Calculated properties

We ran PBEsol on HSE06 geometries on a substitutional S impurity at the O site in baddeleyite-type HfO₂ (charge +3, spin 1/2, on the O site with 3 Hf at a mean 2.08 Å, about C1 symmetry, nucleus: S with 2 O at 1.70 to 1.98 Å and 3 Hf at 2.49 to 2.84 Å, part of the defect and with the most spin) (remark: this charge is never the stable one; the isotropic part lacks core polarization) and found that its ³³S Fermi contact hyperfine coupling is 200 MHz and its anisotropic ³³S hyperfine parameter b (A∥ = a + 2b) is 45.2 MHz.